First-principles data

compound & case & method & remark & result \\
\hline
amorphous In-Ga-Zn oxide (In:Ga:Zn = 4:2:3) & O atom (neighbours Ga at 1.86 Å (which has 4 O), Zn at 1.92 Å (4 O), Zn at 2.05 Å (5 O); 2.64 Å from the defect) at an O vacancy with one H 2.7 Å away (charge -1; as H on metal; the missing O was bonded to 1 In, 1 Ga and 1 Zn; the metals nearest to the vacant site are Zn at 1.8 Å, In at 1.8 Å, In at 2.8 Å, In at 2.9 Å and Ga at 3.1 Å) & LAK ΔSCF on r²SCAN geometries & not checked against measurements; a learned potential made the glass; metals trap two of the electrons, and in HSE06 such forms are almost never as stable as charge +1; without the cell's charged background, about 0.2 eV higher per unit of positive charge & core-electron binding energy shift ΔCEBE of O 1s from the O mean in the defect-free film -0.39 eV \\
hydroxylated α-Al2O3(0001), with 15.3 bridging OH per nm² & O atom (in H2HfO2; bonded to H and Hf; one of 2 alike) of the adsorbed product of the step O-H* + O-Hf(OH)3* → (O)2Hf(OH)2* + H2O (earlier: HfCl4 binds at O-H and loses Cl as HCl, then H2O replaces the grafted group's Cl with OH, releasing HCl (three times)), coverage 0.73 per nm² & HSE06 ΔSCF on r²SCAN+rVV10 geometries & its lab check passed, but had no case like this; the product may have lower forms & O 1s core-level shift with respect to the substrate line 1.44 eV \\
amorphous In-Zn mixed oxide with a molar In-to-Zn ratio of 5:1 & O atom (of a hydroxyl; neighbours In at 2.26 Å (which has 6 O), In at 2.30 Å (5 O), In at 2.33 Å (6 O); H at 1.007 Å; 1.01 Å from the defect) at interstitial H (charge +1; as a hydroxyl; nearest metals In at 2.6 Å, In at 2.7 Å, In at 2.8 Å, In at 2.9 Å and In at 3.0 Å) & LAK ΔSCF on r²SCAN geometries & a learned potential made the glass; without the cell's charged background, about 0.2 eV higher per unit of positive charge & core-electron binding energy shift ΔCEBE of O 1s from the O mean in the defect-free film 1.38 eV \\
bilayer of a-HfO2 on top of a-In2O3 & O atom (bonded to 1 H at 1.05 Å, 2 Hf at 2.15 Å and 1 In at 2.26 Å; bonded to the added H; 1.7 Å into the amorphous HfO2 from the interface) at Al on In's site with added H (charge +1; 1.0 Å into the amorphous HfO2 from the interface) in a stack & PBEsol ΔSCF on HSE06 geometries & atoms' shifts narrowly missed their lab check; one small model of the interface & O 1s CLS vs. the same atom with the defect absent 1.52 eV; O 1s core-level shift in the initial-state approximation, with respect to the same atom in the absence of the defect 1.14 eV; final-state relaxation contribution to the O 1s BE shift vs. the same atom with no defect 0.38 eV \\